Calculated properties

According to MACE-MPA-0+D3(BJ) (machine-learned potential), Br substituting for O (2-fold site) in BaSi4O9 (P-6c2) (1 in 18) has a ΔE<sub>sub</sub> of 5.6 eV.
According to LDA, a (0001)-oriented film of Zr<sub>3</sub>In (≈10-Å-thick layer) has an E<sub>vac</sub> − E<sub>F</sub> of 4.3 eV.
According to MACE-MPA-0 (machine-learned potential), the V<sub>Zn</sub>[0] defect in ScZnGaO<sub>4</sub> (R3m) (28-atom cell, μ<sub>i</sub> = μ<sub>i</sub>(pure element)) has a defect formation enthalpy ΔH<sub>f</sub> of 5.3 eV.
At the r²SCAN+rVV10 level, Be2ZnCdSi4P8 (C2) shows an average DOS within approximately ±0.4 eV of the Fermi level of 0.079 states/eV per atom.
At the HSE level, the V<sub>S</sub>[0] defect (site 2 of 4) in MgPb<sub>6</sub>S<sub>7</sub> (P-1) (28-site supercell) shows a calculated largest energy gap near the Fermi level of 0.795 eV and a calculated E<sub>LUMO</sub> − E<sub>HOMO</sub> of 0.795 eV.
At the MS1 level, SrAuP (Cmc2<sub>1</sub>) (remark: doubtful: the gap is so narrow that the bands may be inverted) shows a hole effective mass m<sub>h</sub>* harmonically averaged over directions of 0.154 m₀.
According to r²SCAN, the (100) surface of Fe4Pt2Pd2Ni (C2/m) (5.4 Å film) has a nearest-neighbor distance averaged over all atoms of 2.500 Å, a slab thickness d between the centres of the outermost atoms of 4.179 Å and a shortest interatomic distance of 2.476 Å.
At the SevenNet-l3i5 (machine-learned potential) level, V<sub>4</sub>Cu<sub>3</sub>Ni (Fmm2) (remark: doubtful: the cell and its end members may not have kept one structure) shows an energy of mixing ΔE<sub>mix</sub> (reference states: VNi and VCu, both in space group Pmma) of 21.24 meV atom⁻¹.
According to rev-vdW-DF2, HfZr2TiSe8 (C2/m) has an average DOS within approximately ±0.4 eV of the Fermi level of 0.199 states/eV per atom and an energy of mixing ΔE<sub>mix</sub> (reference states: Hf<sub>3</sub>TiSe<sub>8</sub> and Zr<sub>3</sub>TiSe<sub>8</sub>, both in space group R-3m) of 0.304 meV atom⁻¹.
According to PET-OMat-S (machine-learned potential), CaNi<sub>3</sub>Sb<sub>2</sub> (C2/m) has a V/N of 19 Å^3/atom.
According to r²SCAN+SOC, a (001)-oriented ScZr<sub>4</sub>N<sub>4</sub> surface (I4/m) (6.8 Å slab) has an average DOS within approximately ±0.2 eV of the Fermi level of 0.407 states/eV per atom.
At the LDA level, the F<sub>O</sub> defect in lanthanum titanium trioxide (R-3c) (substituted fraction x = 1/18) shows an average DOS within approximately ±0.4 eV of the Fermi level of 0.524 states/eV per atom.
At the r²SCAN level, a (010)-oriented copper cadmium germanium selenide surface (Pmn2<sub>1</sub>) (13.7 Å slab) shows a CBM depth below vacuum of 4.9 eV.
According to MS-B86bl, a (110)-oriented HgZnTe<sub>2</sub> surface (I-42d) (13.4 Å slab) has a calculated electronic band gap of 0.9 eV.
According to HSE, HfZrTiNi<sub>4</sub>AsP<sub>3</sub> (Pm) (remark: doubtful: it includes the strain energy of another functional's geometry) has a ΔH<sub>f</sub> of -1.0 eV per atom.
According to HSE, a N dopant on an O site (N_O) (2-fold site) in UH2O4 (Cmce, orthorhombic) (1/24 substitution) has a calculated largest energy gap near the Fermi level of 1.970 eV, a calculated E<sub>LUMO</sub> − E<sub>HOMO</sub> of 1.792 eV, a M<sub>tot</sub> per cell of 1 μB and a largest on-site spin moment of 0.599 μB.
According to HSE, the (100) surface of Ta4Cr (I4/m) (10.8 Å film) has a calculated electronic band gap of 0.0 eV.
According to r²SCAN, a neutral Ca vacancy in Ca4Sb2S (I-42d) (28-atom cell) has an average outward displacement of the defect's nearest neighbors of -0.076 Å and a maximum host-atom displacement Δr<sub>max</sub> of 0.810 Å.
According to r²SCAN, a neutral Sr vacancy in SrMgCu2 (P63/mmc) (32-atom cell, from the pure elements) has a defect formation enthalpy ΔH<sub>f</sub> of 2.6 eV.
According to BLYP, the V<sub>Al</sub>[0] defect in Ca<sub>2</sub>AlGeP (P2<sub>1</sub>/m) (30-site supercell) (remark: doubtful) has a M<sub>tot</sub> per cell of 0.247 μB and a largest on-site spin moment of 0.046 μB.
At the r²SCAN level, L12 TiPt<sub>3</sub> (Pm-3m) shows an average DOS within approximately ±0.2 eV of the Fermi level of 0.353 states/eV per atom and an average v<sub>F</sub> of 2.838 10⁵ m/s.
According to mBEEF, La substituting for Y in YRhZn4 (F-43m) (1 in 4) (remark: doubtful: it includes the strain energy of another functional's geometry) has a ΔE<sub>sub</sub> of 0.9 eV.
At the SevenNet-0+D3(BJ) (machine-learned potential) level, a (001)-oriented Mo<sub>3</sub>Zn<sub>2</sub>N surface (P4<sub>1</sub>32) (6.7 Å slab) shows a surface energy of 2.8 J/m².
At the mTASK level, Hf<sub>2</sub>TiSnS<sub>8</sub> (P3m1) shows a calculated largest energy gap near the Fermi level of 1.206 eV and a calculated E<sub>LUMO</sub> − E<sub>HOMO</sub> of 1.206 eV.